rev-vdW-DF2 predicts that Hf(CH₂)(CH₃) bound to the Si-terminated (210) face of HfSi (unit cell with b < c < a) has a shortest Hf–Si bond length between adsorbate and surface of 2.55 Å, a minimum Hf-Hf bond length between adsorbate and surface of 3.03 Å, a shortest C–Hf bond length between adsorbate and surface of 2.42 Å, a longest Hf–C bond in the adsorbed species of 2.23 Å and a longest C–H bond in the adsorbed species of 1.12 Å.